{"compound": "single Cs atom on freestanding 1H-WS₂ monolayer with two adjacent S column vacancies (four S atoms missing)", "method": "HSE06+rVV10 on r²SCAN+rVV10 geometries", "remark": "not checked against measurements", "ΔE‡ for passage through the sheet, relative to the landing site [eV]": 6.57}